DFT results

r²SCAN+rVV10 run on trigonal Bi3SeCl7 (space group P3m1, #156) finished: basal-plane hole effective mass = 3.8 mₑ, hole eff. mass (c direction) = 13 mₑ
r2SCAN run on hexagonal Sc3Mg2Pt3 (space group P63/mcm, #193) finished: bandwidth of hyperbolic dispersion = 0.00 eV, mean interband ε″ (800–2500 nm) = 45
r²SCAN+rVV10 run on rhombohedral KIn2NpCl6 (space group R3, #146) finished: electron effective mass mn* (density of states) = 17 mₑ, effective density of states at the conduction band edge at room temperature = 1.8e+21 cm⁻³, energy separation to the next conduction band of the same spin = 0.09 eV, separation between the spin-up and spin-down conduction band minima = 0.52 eV, density-of-states mass md* for holes = 17 mₑ, NV (300 K) = 1.8e+21 cm⁻³
r2SCAN run on orthorhombic Sc11Zn4Al9 (space group Cmmm, #65) finished: Drude plasma energy ħΩ_p = 2.45 eV, √⟨v_F²⟩ = 2.97 ×10⁵ m/s, ρ·λ = 27.9 ×10⁻¹⁶ Ω m², lowest free-carrier plasma energy = 1.55 eV, maximum plasma energy ħω_p = 3.48 eV, ρλ product along the best axis = 16.1 ×10⁻¹⁶ Ω m²